DFT results

α-cristobalite SiO2(101) with 4.9 Si-CH3 per nm², C atom (in C5H8O2; bonded to 3 H and C; one of 2 alike) of reacted acetylacetone (enol) (turned into C6H11O2 (with CH3 from the slab, on Si)), coverage 0.61 per nm² / HSE06 ΔSCF on r²SCAN+rVV10 geometries (remark: not checked against measurements; other products may be lower) / core-level C 1s binding-energy shift (relative to C bonded to 3 H and C in gaseous Hacac, 1.49 Å from its heavy neighbour) -1.74 eV